Computed values

H_i near the a-La2O3/a-SiO2 interface, depth of 2.4 Å in amorphous SiO2 from interface 1, 1 O neighbor(s) in charge state +1, 1 Si neighbor(s) in charge state -1 | r²SCAN (remark: one site in one model; shallow levels aren't counted; includes a wider rearrangement of the stack) | equilibrium charge state for E_F = E_VBM of a-La2O3: 1 e | most stable charge state when E_F lies at the CBM of a-La2O3: -1 e